{"compound": "near-interface N_O plus F in an a-Al2O3/a-InGaZnO4 stack", "system": "0.2 Å into the amorphous InGaZnO4 from interface 1", "method": "r²SCAN", "remark": "one site in one model; a metastable level in HSE06; the glass itself may hold the carrier; includes a wider rearrangement of the stack; its depth differs with its charge; the same calculation in HSE06 missed its lab check", "thermodynamic transition level ε(+2/+1) relative to the valence band maximum of amorphous InGaZnO4 [eV]": 1.35}
{"compound": "In3AlAs4", "space_group": "P-43m", "system": "interstitial Fe, an ordered alloy", "method": "HSE", "remark": "a lower state may be missing; this method missed its lab check on levels", "zero-phonon line (ZPL) for hole capture at q = +1 [eV]": 0.76, "reorganization energy for hole capture by the q = +1 defect [eV]": 0.62, "average vibrational quantum for hole capture by a center of charge +1 [meV]": 15, "lower limit of the Huang-Rhys parameter for hole capture at q = +1": 41.7, "classical barrier for nonradiative hole capture in charge state +1 [eV]": 0.01}
{"compound": "bare 2×2 adatom–rest-atom reconstructed (111) face of Si", "system": "C atom (bonded to H, C and N; one of 2 alike) of intact adsorbed pyridine, coverage 0.65 per nm²", "method": "r2SCAN ΔSCF on r2SCAN+rVV10 geometries", "remark": "not checked against measurements; the real surface's full reconstruction is left out", "initial-state part of the C 1s shift (relative to C bonded to H, N and C in gaseous pyridine) [eV]": 0.54}
{"compound": "(101)-oriented alpha-cristobalite SiO2 with a silanol number of 4.9 OH/nm2 (all single silanols)", "system": "reaction O-H* + GeH4 → O-GeH3* + H2 (first ligand exchange), 1.63 nm² cell", "method": "r2SCAN+rVV10", "final-state Ge–O bond length (new bond) [Å]": 1.80}
{"compound": "short-circuited RuAl(110)/Hf0.5Zr0.5O2(001)/RuAl(110) capacitor with a ferroelectric Pca2_1 film", "system": "8 cation planes thick, ordered alloy, CsCl-type RuAl strained to fit the film, abrupt single-domain model, polarization counted from cubic fluorite, with 1/2 O removed and 1/2 F added for each outermost cation at its top interface, polarized away from the top interface", "method": "r2SCAN+rVV10", "remark": "not checked against measurements", "out-of-plane zero-field polarization of the structure at the film center, relative to cubic fluorite [μC cm⁻²]": 56.2, "electric displacement at the centre of the film [μC cm⁻²]": 56.7, "out-of-plane strain at the film center relative to bulk with the same in-plane lattice parameters [%]": -0.2, "mean out-of-plane polar cation–anion displacement δz in the bulk crystal [Å]": 0.29}
{"compound": "Ge_Ga near the interface of Al2O3-capped, cation-terminated In0.5Ga0.5As(001)", "system": "3.6 Å into the In0.5Ga0.5As from interface 1, the upper cation-terminated (001) face of In0.5Ga0.5As against Al2O3", "method": "HSE", "remark": "one site in one model; one charge is only metastable; this method missed its lab check", "(+1/0) charge transition level above the VBM of In0.5Ga0.5As [eV]": 1.17}
{"compound": "ligand exchange Ti(CH3CH(CH3)O)4 + BH3 → TiH(CH3CH(CH3)O)3 + BH2OCH(CH3)2 in the gas phase", "method": "ωB97X-D3(BJ)", "ΔSr(T = 298 K, P = 1 bar) [J/(mol K)]": 38.3, "change in zero-point energy on reaction [kJ mol⁻¹]": 6.5}
{"compound": "gaseous SnCl3(acac)", "system": "name: (acetylacetonato)trichlorotin", "method": "binary-encounter-Bethe (BEB) theory on G0W0 levels//ωB97X-D3(BJ)", "remark": "this method missed its lab check", "peak total electron-impact ionisation cross-section [Å²]": 28.6}